Simulation summary

With r2SCAN meta-GGA, we obtain for orthorhombic YZr₂Ga in Cmcm (remark: metallic, and in good metals electrons carry most of the heat) a Pugh ratio (K/G) of 2.27, a longitudinal acoustic velocity of 4.42 km/s, a S-wave velocity VS of 2.33 km/s, an average sound velocity of 2.60 km/s, a Debye temperature θD of 270 K and a minimum phonon thermal conductivity of 0.61 W/(m K). Calculations on rhombohedral NaCu₃Te₂ in R-3m with r²SCAN shifted to the HSE06 gap yield a calculated energy difference ΔE (absorption onset minus band gap) of 0.06 eV, an energy at which direct absorption first reaches 10 per micrometre of 2.26 eV, a linear absorption coefficient (direct transitions, 589 nm) of 6.5 per μm and a maximum theoretical PV efficiency for a 0.5-micrometer-thick absorber (direct absorption only) of 28.7 %.